Task: estimate the DFT (r2SCAN) result for the (100) facet of NbInBa4O8 (Cmmm, No. 65) (2 O termination above Ba4InNbO4).
Answer: γ_surf 0.98 J/m2